| formula | space group | functional | result |
|---|---|---|---|
| monoclinic SrB₂Br₈ | C2/c | r2SCAN+rVV10 | 2p orbital population per B atom (occupied states) 2.2; 4p orbital population per Br atom (occupied states) 5.3; mean energy of the filled bromine 4p states measured from the valence band edge -1.84 eV |
| monoclinic Sc₂MnSe₂S₂ | Cm | r²SCAN | 3d orbital population per Mn atom (occupied states) 5.3; mean energy of the filled manganese 3d states measured from the valence band edge -3.00 eV; 3d orbital population per Sc atom (occupied states) 1.6; 4p orbital population per Se atom (occupied states) 4.8; mean energy of the filled selenium 4p states measured from the valence band edge -2.41 eV; 3p orbital population per S atom (occupied states) 4.9 |
| cubic SnNiCoZr | F4̄3m | r²SCAN | 4d orbital population per Zr atom (occupied states) 3.3; occupied Zr 4d band center relative to the Fermi level -3.03 eV; 3d orbital population per Co atom (occupied states) 7.8; occupied Co 3d band center relative to the Fermi level -2.61 eV; 3d orbital population per Ni atom (occupied states) 8.9; occupied Ni 3d band center relative to the Fermi level -2.32 eV |
| CaTaSbO6 | P-31c | r²SCAN | 2p orbital population per O atom (occupied states) 5.0; mean energy of the filled oxygen 2p states measured from the valence band edge -1.82 eV |
| hexagonal Na₂Se₂ | P6₃/mmc | r2SCAN+rVV10 | 4p orbital population per Se atom (occupied states) 4.8; mean energy of the filled selenium 4p states measured from the valence band edge -2.27 eV |
| monoclinic LaVO₂(IO₃)₄·H₂O | P2₁ | r²SCAN | 1s orbital population per H atom (occupied states) 0.4; mean energy of the filled hydrogen 1s states measured from the valence band edge -6.81 eV; 5p orbital population per I atom (occupied states) 2.2; mean energy of the filled iodine 5p states measured from the valence band edge -4.85 eV; 2p orbital population per O atom (occupied states) 4.9; mean energy of the filled oxygen 2p states measured from the valence band edge -2.14 eV |
| orthorhombic Co₂MnLa₂ | Immm | r²SCAN | 5d orbital population per La atom (occupied states) 2.5; occupied La 5d band center relative to the Fermi level -1.89 eV; 4f orbital population per La atom (occupied states) 0.2; occupied La 4f band center relative to the Fermi level -1.25 eV; 3d orbital population per Mn atom (occupied states) 5.6; occupied Mn 3d band center relative to the Fermi level -2.58 eV |
| monoclinic InPt₂Eu₂ | C2/c | r²SCAN | 5s orbital population per In atom (occupied states) 1.1; occupied In 5s band center relative to the Fermi level -6.00 eV; 5p orbital population per In atom (occupied states) 2.1; occupied In 5p band center relative to the Fermi level -2.61 eV |
| orthorhombic LiC₄PN₄F₂ | Pbcm | r²SCAN | 2p orbital population per F atom (occupied states) 5.5; mean energy of the filled fluorine 2p states measured from the valence band edge -2.85 eV |
| hexagonal Rh₇B₃ | P6₃mc | r²SCAN | 4d orbital population per Rh atom (occupied states) 8.2; occupied Rh 4d band center relative to the Fermi level -3.04 eV; 2p orbital population per B atom (occupied states) 2.3; occupied B 2p band center relative to the Fermi level -4.84 eV |
| Bi6MgO4(PO4)4 | P-1 | r²SCAN | 2p orbital population per O atom (occupied states) 5.0; mean energy of the filled oxygen 2p states measured from the valence band edge -2.74 eV |
| monoclinic PuInBr₄ | C2/c | r2SCAN+U | 4p orbital population per Br atom (occupied states) 5.3; mean energy of the filled bromine 4p states measured from the valence band edge -2.37 eV |